Calculated properties

Sr₆Au₂N₃Cl (space group P3̄m1, #164) by r²SCAN -> calculated smallest direct gap 0.88 eV, calculated electronic band gap E_g with SOC included 0.77 eV
(N2H6)2(N2H5)2(P6O18) (space group P-1) by r²SCAN -> r2SCAN band gap before spin-orbit correction 5.80 eV